Computed values

amorphous In-Ga oxide (In:Ga = 1:1), O atom (bonded to 1 In and 2 Ga; 2.62 Å from the defect) at interstitial H (charge -1; as a hydroxyl; nearest metals Ga at 2.5 Å, Ga at 2.5 Å, Ga at 2.5 Å, In at 2.5 Å and Ga at 3.1 Å)
functional: HSE06 on r²SCAN geometries
remark: such values missed their lab check; a learned potential made the glass; metals trap two of the electrons, and in HSE06 such forms are almost never as stable as charge +1; includes a lasting rearrangement of the glass
¹⁷O NMR quadrupolar coupling parameter C_Q: 3.29 MHz

amorphous multicomponent oxide with In, Ga and Zn cations in a mole ratio of 1:1:4, Zn atom (neighbours O at 1.96, 1.98, 1.99 and 2.01 Å; nearest metal Zn at 2.89 Å; 2.5 Å from the defect) at interstitial H (charge +1; as a hydroxyl; nearest metals Zn at 2.3 Å, Zn at 2.5 Å, Zn at 2.5 Å, In at 2.6 Å and Ga at 2.7 Å)
functional: LAK on r²SCAN geometries
remark: such values missed their lab check; a learned potential made the glass
⁶⁷Zn NMR quadrupolar coupling parameter C_Q: 7.3 MHz
EFG asymmetry parameter η: 0.80

bilayer SnSe2 (antiparallel, AbC AcB stacking), at -4% biaxial strain, sites lettered from the bottom, anions in capitals
functional: HSE06 on r²SCAN+rVV10 geometries
remark: not checked against measurements
theoretical bandgap energy: 1.10 eV

the gas-phase dissociation SnBr2 → SnBr + Br
functional: ωB97M-V//ωB97X-D3(BJ)
remark: not checked against measurements
dissociation energy at 0 K: 3.24 eV